1. Au2MgSiO4 (C2/m): r2SCAN+D3(BJ) (remark: doubtful) average electronic part of the relative permittivity 7.908, mean long-wavelength refractive index 2.812
2. Mg2SiO4 (Fd-3m), +3% biaxial strain in the (110) plane: LDA average electronic part of the relative permittivity 3.071, mean long-wavelength refractive index 1.752 [experiment: unstrained Mg2SiO4 (olivine): refractive index 1.651 (at 589 nm, mean index)]
3. Rb2K3AgO2Te (Pmm2): r²SCAN average electronic part of the relative permittivity 3.214, mean long-wavelength refractive index 1.793
4. AuAlS2 (I-42d): PBEsol (remark: doubtful) average electronic part of the relative permittivity 8.156, mean long-wavelength refractive index 2.856
5. CuCNS (P63mc), +1% biaxial strain in the (10-10) plane: r2SCAN+D3(BJ)-ATM average electronic part of the relative permittivity 4.567, mean long-wavelength refractive index 2.137
6. PbHg2MgTeS3 (P1): PBEsol average electronic part of the relative permittivity 8.592, mean long-wavelength refractive index 2.931
7. Y3TaS7 (Cmcm): PBEsol (remark: doubtful) average electronic part of the relative permittivity 11.00, mean long-wavelength refractive index 3.317
8. Ag2PbSnCl6 (R3): PBEsol average electronic part of the relative permittivity 4.697, mean long-wavelength refractive index 2.167, double refraction (ne − no) -0.058
9. ZnCdSi2Ge2O10 (C2): AK13 average electronic part of the relative permittivity 3.268, mean long-wavelength refractive index 1.808
10. Cd3HgZn2S6 (P3m1): PBEsol (remark: doubtful) average electronic part of the relative permittivity 6.969, Tr(κL)/3 at 300 K 3.128 W/(m·K), 300 K lattice thermal conductivity (LTC) transverse to the c axis 3.784 W/(m·K), c-axis component of the lattice thermal conductivity tensor at 300 K 1.815 W/(m·K), average κL at 300 K (isotopically pure) 3.210 W/(m·K), mean long-wavelength refractive index 2.640
11. Ca2BiNbO6 (R-3): LDA average electronic part of the relative permittivity 6.084, mean long-wavelength refractive index 2.467, double refraction (ne − no) -0.007
12. ZrS2 (C2/m): PBEsol (remark: doubtful) average electronic part of the relative permittivity 11.84, mean long-wavelength refractive index 3.441 [experiment: ZrS2 (CdI2 type, P-3m1): electronic permittivity 9.23 (in the basal plane, 298 K, infrared reflectance); ZrS2 (P-3m1): refractive index 1.74 (along c)]
13. YAgTe2 (P-3m1): PBEsol (remark: doubtful) average electronic part of the relative permittivity 15.99, mean long-wavelength refractive index 3.998
14. HgPb2Br4 (C2/m): PBEsol (remark: doubtful) average electronic part of the relative permittivity 5.510, mean long-wavelength refractive index 2.347
15. GeN (Pnnm): r²SCAN average electronic part of the relative permittivity 6.059, mean long-wavelength refractive index 2.462
16. Cs2KLa3Te6 (C2/m): PBEsol average electronic part of the relative permittivity 6.341, mean long-wavelength refractive index 2.518
17. AgBiW2O8 (P-1): r²SCAN average electronic part of the relative permittivity 5.567, mean long-wavelength refractive index 2.359
18. Sc2In2YN5 (R-3m): PBEsol (remark: doubtful) average electronic part of the relative permittivity 10.34, Tr(κL)/3 at 300 K 8.524 W/(m·K), 300 K lattice thermal conductivity (LTC) transverse to the c axis 9.522 W/(m·K), c-axis component of the lattice thermal conductivity tensor at 300 K 6.529 W/(m·K), average κL at 300 K (isotopically pure) 8.529 W/(m·K), mean long-wavelength refractive index 3.216
19. CaSiGeO5 (C2/c): PBEsol average electronic part of the relative permittivity 3.545, mean long-wavelength refractive index 1.883
20. ordered Al0.5Ga1.5SSe2 (Cm): PBEsol average electronic part of the relative permittivity 5.588, mean long-wavelength refractive index 2.364
21. Rb2PtSe2 (Immm): PBEsol average electronic part of the relative permittivity 6.100, mean long-wavelength refractive index 2.470
22. ordered Mg0.25Hg0.25Zn0.5Se (P-4m2): PBEsol (remark: doubtful) average electronic part of the relative permittivity 7.913, mean long-wavelength refractive index 2.813
23. B2Al4P3As3 (P3m1): r²SCAN (remark: doubtful) average electronic part of the relative permittivity 8.878, mean long-wavelength refractive index 2.980
24. Cs3RbAu2P2 (Pm), +1.5% biaxial strain in the (001) plane: r²SCAN (remark: doubtful) average electronic part of the relative permittivity 6.152, mean long-wavelength refractive index 2.480
25. Cs2Sr2PBi (P4mm): r2SCAN+D3(BJ) average electronic part of the relative permittivity 5.739, mean long-wavelength refractive index 2.396
26. ordered Mg0.5Cd0.5Al2O4 (F-43m): r2SCAN+D3(BJ) average electronic part of the relative permittivity 3.154, mean long-wavelength refractive index 1.776, double refraction (ne − no) 0.000
27. ordered In0.2Al0.8P0.8Sb0.2 (R3m): GAM (remark: doubtful) average electronic part of the relative permittivity 8.682, mean long-wavelength refractive index 2.946
28. NaCaLuH6 (P-6), -1.5% biaxial strain in the (0001) plane: AK13 average electronic part of the relative permittivity 3.400, mean long-wavelength refractive index 1.844, double refraction (ne − no) 0.071
29. GaAl4BAs6 (Cm), fixed GaAl4BP6 cell: r²SCAN (remark: doubtful) average electronic part of the relative permittivity 9.048, mean long-wavelength refractive index 3.008
30. ordered ZrRhAs0.5P0.5 (P-4m2): r2SCAN+D3(BJ)-ATM average electronic part of the relative permittivity 15.00, mean long-wavelength refractive index 3.873
31. Au2ZnSiSe2S2 (C2), fixed Ag2ZnSiSe2S2 cell: PBEsol (remark: doubtful) average electronic part of the relative permittivity 9.784, mean long-wavelength refractive index 3.128
32. gamma-TaNO: PBEsol average electronic part of the relative permittivity 7.494, mean long-wavelength refractive index 2.737